Calculated properties

triclinic HgNiPaSe3 in No. 2 / r²SCAN+rVV10 / nearest neighbours (Ni–Se) 2.38 Å / nearest neighbours (Pa–Se) 2.71 Å / nearest neighbours (Hg–Se) 3.42 Å